DFT results

| crystal | space group | case | functional | remark | result |
|---|---|---|---|---|---|
| CH3 adsorbed on Si-terminated tetragonal MoSi2(112) precovered with 4.0 N(CH3)2 per nm² | - | 1.24 nm² cell | rev-vdW-DF2 | - | minimum bond length from adsorbed-species carbon to surface silicon 1.91 Å; C–H bond distance in the adsorbate 1.10 Å |
| fluorinated (-111) facet of m-HfO2 carrying 18.3 F per square nanometre | - | reaction Hf* + F* + SiCl4(g) → HfCl* + SiFCl3(g) at a top Hf atom (originally bonded to 6 F; already out on the surface, 6.3 Å from its lattice site), reconstructed surface, 1.31 nm² cell | ωB97M-V//r2SCAN+rVV10 | not checked against measurements; the surface has many rebuilt forms, and lower ones may exist; the surface is metastable, as it has a lower form | ligand-uptake reaction energy -0.32 eV |
| 4H-carborundum | P63mc, no. 186 | Os substitutional on Si, 4H polytype, charge +1, spin 1/2, on the quasi-cubic site of Si, about Cs symmetry, nucleus: C with 3 Si at 1.90 to 1.91 Å and 1 Os at 1.98 Å, 1.98 Å from the atom with the most spin, mean of 3 alike | PBEsol on HSE06 geometries | - | carbon-13 contact hyperfine coupling -7.14 MHz; ¹³C anisotropic hyperfine parameter b (A∥ = a + 2b) 3.83 MHz; Voronoi spin population of the atom 0.041 electrons |
| scandium trialuminide | Pm-3m, no. 221 | freestanding 0.71-nm-thick (111)-oriented thin film, 3 atomic planes, ordered array of 3.5 N adatoms per nm² on the upper surface, at 300 K, current flow in the [10-1] direction | r2SCAN | not checked against measurements; for the clean film: very sensitive to the Fermi level | ballistic conductance normalized to the clean-film value in the same crystallographic direction 1.52 |